formula & symmetry & functional & remark & result \\
\hline
cubic TiFeCoSn & F$\bar{4}$3m & GGA-PBEsol & - & net magnetic moment μ 0.25 μB per atom \\
monoclinic Ti$_{8}$CoIr$_{7}$Rh$_{8}$ & P2 & r²SCAN & doubtful: the cells may be in different spin or electronic states, so their differences needn't come from the stated change & energy of mixing ΔE$_{mix}$ (reference states: TiIrRh and TiCoRh, both in space group P2/c) 7.605 meV per atom \\